First-principles data

Task: estimate the r²SCAN result for a Zn atom (bonded to 4 O; 3.65 Å from the defect) at interstitial H (charge -1; as H on metal; nearest metals In at 1.7 Å, Ga at 2.4 Å, In at 2.6 Å, In at 3.1 Å and In at 3.2 Å) in amorphous InGaZnO4 (a-InGaZnO4) (remark: such values missed their lab check; a learned potential made the glass; usually not the lowest form at this charge).
Answer: quadrupole coupling C_Q of ⁶⁷Zn 19.8 MHz and field-gradient asymmetry η 0.45

Task: estimate the ωB97M-V/SMD//B3LYP-D4 result for the aqueous cleavage of the Sb-O bond of Sb(OH)2-OSb(OH)2 (a cluster model of the native oxide of a III-V compound of Sb) by acid hydrolysis with H3O⁺ (3 added explicit waters, c(etchant) = 1 mol/L, along the associative path) (remark: this method missed its lab check; probably too high, as the hydronium must stay beside the bond).
Answer: electronic energy of the reactant complex relative to the separated reactants -53.4 kJ/mol, electronic energy of the first transition state relative to the separated reactants (Sb-O forms) -50.7 kJ/mol, electronic energy of the first intermediate relative to the separated reactants (adduct) -57.1 kJ/mol, electronic energy of the second transition state relative to the separated reactants (H transfer) -38.6 kJ/mol, electronic energy of the second intermediate relative to the separated reactants (adduct) -57.0 kJ/mol and electronic energy of the third transition state relative to the separated reactants (H transfer) -45.8 kJ/mol

Q: What does rev-vdW-DF2 give for Pt(CH2CHCH2)2* dissociation to Pt(CH2CHCH2)(CH2CHCH)* + H* on Si-terminated PtSi(011) (cell axes ordered b < a < c) (remark: the barrier may be too low, as DFT didn't follow the whole path)?
A: The C-H distance in the transition state (breaking bond) is 1.72 Å, the magnitude of the transition state's imaginary frequency (rigid slab) is 309 cm-1, the net Bader charge on the adsorbate in the transition state is -1.43 e and the zero-point correction to the forward barrier is -0.15 eV.

Q: What does DD-RSH-CAM give for As on N's site in YAl3N4 (Cm) (an ordered alloy, on the 2a site with 4 Al neighbours at a mean 2.02 Å) (remark: a lower state may be missing)?
A: The transition level above valence band (+3/+2) is 0.88 eV, the transition level below conduction band (+3/+2) is 3.39 eV, the transition level above valence band (+2/0) is 1.22 eV and the transition level below conduction band (+2/0) is 3.05 eV.

Task: estimate the RPBE on r2SCAN geometries result for amorphous TaN with one Ta atom replaced by La (averaged over sites) (remark: not checked against measurements; a learned potential made the glass; other atoms move most in some hops; some hops don't start from their lowest state; sites were chosen for an easy hop of the host's atom).
Answer: barrier to hop into a neighbouring Ta vacancy 0.12 eV

Q: What does r2SCAN+rVV10 give for H2O/Si(100)-(2×1) with NH2 and H on opposite ends of each dimer and every NH2 on the same side of the row (non-dissociative adsorption, θ = 0.85 nm⁻²)?
A: The deformation energy of the surface is 0.10 eV, the deformation energy of the adsorbate is 0.01 eV, the interaction energy of the deformed adsorbate and surface is -0.66 eV, the nonlocal dispersion term of the adsorption energy is -0.11 eV, the zero-point energy change on adsorption is 0.08 eV and the highest harmonic wavenumber of the adsorbate is 3830 cm-1.

Task: estimate the r2SCAN+rVV10//rev-vdW-DF2 result for the reaction MoH2Cp2* + H* → MoH2(Cp)* + CpH* on Mo/N-terminated β-Mo2N(001) (remark: this method puts whole depositions too far uphill).
Answer: reaction energy (each species adsorbed separately) -0.56 eV

Task: estimate the B2GP-PLYP-D3(BJ)//ωB97X-D3(BJ) result for gaseous HfCpMe2⁻ (singlet, anion of: (cyclopentadienyl)dimethylhafnium).
Answer: electronic energy of the triplet relative to the singlet 0.40 eV

Task: estimate the detailed balance with unit sticking on optB88-vdW//rev-vdW-DF2 result for NHNH on the N/Ti-terminated (100) surface of TiN (remark: the same calculation in rev-vdW-DF2 missed its lab check on binding energies).
Answer: log10 of the desorption rate constant in s⁻¹ (200 °C) -4.8, log10 of the desorption rate constant in s⁻¹ (300 °C) -1.0 and log10 of the desorption rate constant in s⁻¹ (400 °C) 1.6

Q: What does optB88-vdW//rev-vdW-DF2 give for the reaction hfac* → CF3C(O)CC(CF3)O* + H* on Al-terminated θ-CuAl2(001) (hfac: hexafluoroacetylacetonate) (remark: not checked against measurements; the surface itself rearranges)?
A: The reaction energy (each species adsorbed separately) is 0.93 eV.

Task: estimate the HISS result for Re on the Si site in quartz (SiO2) (#154) (spin-polarized, total moment 1 μB at charge state 0 and 2 μB at charge state -1, not the lowest-energy structure but a metastable one at charge state -1) (remark: such values missed their lab check).
Answer: relaxation energy (charge 0, from the geometry of charge -1) 1.44 eV, Huang Rhys factor (charge 0, from the geometry of charge -1) 40, effective phonon energy (charge 0, along the 0/-1 configuration coordinate) 29 meV, relaxation energy (charge -1, from the geometry of charge 0) 1.55 eV, Huang Rhys factor (charge -1, from the geometry of charge 0) 39 and effective phonon energy (charge -1, along the 0/-1 configuration coordinate) 33 meV

Task: estimate the transition-state theory on optB88-vdW//r2SCAN+rVV10 result for MoF6 adsorbed on a full inhibitor layer of acetylacetone (enol) (bound by Hacac → C5H7O2* + ½ H2; 2.7 per nm²) on bare W(110) (1.48 nm² cell) (remark: not checked against measurements; each molecule is taken to wait as the bound ion; it binds more strongly between the inhibitors; the adsorbed precursor is ionized, so this holds only at about one per cell; with estimated vibrations).
Answer: Arrhenius activation energy of molecular desorption (400 °C) 1.23 eV, log10 of the rate constant of molecular desorption in s⁻¹ (250 °C) 3.5, log10 of the rate constant of molecular desorption in s⁻¹ (400 °C) 6.1 and log10 of the rate constant of molecular desorption in s⁻¹ (550 °C) 7.8

Q: What does harmonic transition-state theory on optB88-vdW//rev-vdW-DF2 give for the reaction BBB* → B2* + B* on Mo(110) (remark: the same calculation in rev-vdW-DF2 missed its lab check on barriers; a much lower path may exist)?
A: The log10 of the forward rate constant in s⁻¹ (200 °C) is 0.1, the log10 of the forward rate constant in s⁻¹ (300 °C) is 2.4, the log10 of the forward rate constant in s⁻¹ (400 °C) is 4.0 and the log10 of the backward rate constant in s⁻¹ (300 °C, per site at unit coverages) is 8.0.

Q: What does B2GP-PLYP-D3(BJ)//ωB97X-D3(BJ) give for the gas-phase dissociative electron attachment e⁻ + CFClBrI → CFClI⁻ + Br (remark: not checked against measurements)?
A: The thermochemical threshold energy at 0 K is 0.21 eV.

Task: estimate the rev-vdW-DF2 result for Bi_W point defect in suspended monolayer 2H-WS2 (remark: not checked against measurements).
Answer: formation energy when neutral (from solid Bi and bcc W) 6.22 eV

Q: What does HSE06 on r2SCAN geometries give for Be-substituted InAs (F-43m, 3.12% Be occupancy on the In site, 5.6×10²⁰ cm⁻³) (ordered doping with neutral centers, lattice parameters constrained to undoped r2SCAN+rVV10 values, excluding spin-orbit coupling) (remark: not checked against measurements)?
A: The Fermi level below the valence band edge is 0.186 eV and the Fermi level below the conduction band edge is 0.582 eV.

Task: estimate the ωB97M-V//ωB97X-D3(BJ) result for gaseous LaCl3(NH3) (name: amminetrichlorolanthanum).
Answer: change in the cation's energy on relaxing from the neutral's geometry -1.09 eV and change in the anion's energy on relaxing from the neutral's geometry -0.38 eV

Task: estimate the r²SCAN result for CoSi2 (cobalt silicide) (#225) (fluorite structure, [100] tension at a constant hydrostatic pressure of 8 GPa, other stress components relaxed, stress and strain relative to the hydrostatic state) (remark: run without spin, though a magnetic state lies lower at the highest stress; past the first instability in r2SCAN).
Answer: volume change (at 30% tensile strain) 10.0 %, volume change (at 32.5% tensile strain) 11.3 %, volume change (at 35% tensile strain) 12.5 %, volume change (at 37.5% tensile strain) 13.9 %, volume change (at 40% tensile strain) 15.2 % and volume change (at 42.5% tensile strain) 16.6 %

Q: What does scalar-relativistic Hartree-Fock give for an isolated pair of neutral Y and Re atoms (lowest electronic state found, head-on collision, by centre-of-mass energy) (remark: not checked against measurements)?
A: The distance of closest approach (at 300 eV) is 0.945 Å, the distance of closest approach (at 1000 eV) is 0.704 Å and the distance of closest approach (at 3000 eV) is 0.518 Å.

Task: estimate the r2SCAN+rVV10 result for Pt(MeCp)Me3 adsorbed on fluorinated wurtzite ZnO(10-10), with 11.9 F per nm² (non-dissociative adsorption, θ = 0.75 nm⁻²) (remark: not checked against measurements; the surface is metastable, as it has a lower form; a bond of the surface opens).
Answer: adsorption energy (negative if bound) -1.03 eV

Task: estimate the ωB97M-V/SMD//B3LYP-D4 result for the third intermediate in the aqueous cleavage of the Al-O bond of Al(OH)2(H2O)-OAl(OH)2(H2O) (a cluster model of Al2O3) by HO2⁻ (keeping its O-O bond) (3 further explicit waters, etchant at 1 mol/L, a path on which the metal first binds the new group; at this point: with the bond whole and a new group other than water on the metal).
Answer: Al-O Wiberg bond order (bond to the leaving group) 0.46, intrinsic atomic orbital charge on the central Al 1.53 e and intrinsic atomic orbital charge on the leaving O -0.93 e

Q: What does spin-polarized r2SCAN+rVV10 on geometries relaxed without spin give for a polar tetragonal (P4mm) KNbO3(001) slab between the (001) faces of two short-circuited aluminum electrodes (16 cation planes thick, ending in NbO2 below and KO above, fcc Al strained to fit the film, abrupt single-domain model) (remark: not checked against measurements; an electrode reconstructed)?
A: The energy difference between the polarities (polarized up minus down) is 0.03 J/m².

Task: estimate the DD-RSH-CAM result for the P interstitial in monoclinic HfO2 (#14).
Answer: distance from the P atom to its nearest neighbour, O (charge +5) 1.60 Å, distance from the P atom to its nearest neighbour, O (charge +3) 1.56 Å, distance from the P atom to its nearest neighbour, O (charge +1) 1.67 Å, distance from the P atom to its nearest neighbour, O (charge -1) 1.73 Å and distance from the P atom to its nearest neighbour, Hf (charge -3) 2.44 Å

Task: estimate the r2SCAN+rVV10 result for Ta(NtBu)(NEt2)3 adsorbed on fluorinated α-Al2O3(0001), with 15.3 bridging F per nm² (non-dissociative adsorption, θ = 0.73 nm⁻²) (remark: not checked against measurements).
Answer: adsorption energy (negative if bound) -0.86 eV